Within SevenNet-0 (machine-learned potential), PdPtNi2 (C2/m, #12) (biaxially strained by -1% in the (001) plane) is found to have a volume of 13 Å³ per atom.